Calculated properties

isolated slab with 6 metal-atom layers built from bulk ferroelectric Pca21 HfO₂ in the (001) orientation, polar axis along c, 1×2 cell, OH⁻ added to the positive face and H⁺ to the negative face, 2 of each per 52 Å² cell
functional: r²SCAN+rVV10
remark: not checked against measurements
cation interlayer relaxation Δd_1,2 vs. bulk (counted from the P+ surface): -4.5 %
cation interlayer relaxation Δd_2,3 vs. bulk (counted from the P+ surface): -0.3 %
cation interlayer relaxation Δd_3,4 vs. bulk (counted from the P+ surface): -0.6 %
cation interlayer relaxation Δd_4,5 vs. bulk (counted from the P+ surface): 0.6 %
cation interlayer relaxation Δd_5,6 vs. bulk (counted from the P+ surface): 1.1 %